DFT results

According to r2SCAN, monocalcium dialuminate (CaAl4O7) (Pmn21, orthorhombic) (remark: signs depend on the cell's orientation) has a Pockels coefficient r33 of 4.51 pm/V, a Pockels coefficient r51 of 1.20 pm/V, a Pockels coefficient r23 of 0.80 pm/V, a Pockels coefficient r13 of 0.59 pm/V and a Pockels coefficient r42 of -0.12 pm/V. At the r²SCAN+U level, FeV2O4 (I41/a, tetragonal) shows a per-axis rms displacement of Fe atoms from equilibrium at 0 K of 0.045 Å, a per-axis rms displacement of V atoms from equilibrium at 0 K of 0.039 Å and a per-axis rms displacement of O atoms from equilibrium at 0 K of 0.053 Å. According to r2SCAN, CaGa4O7 (C2/c, monoclinic) has a Frohlich constant for electrons of 2.18, an electron polaron binding energy of 120 meV, an electron polaron effective mass of 0.57 mₑ, a Fröhlich coupling constant α for holes of 7.24 and a mean LO phonon frequency ω_LO of 53 meV. At the r2SCAN level, BaMnO2Se (Cmcm, orthorhombic) (at 300 K) shows a heat-carrier mean free path (median) of 18 nm, a median group velocity of heat-carrying phonons of 3.2 km/s and a median relaxation time of heat-carrying phonons of 5.4 ps.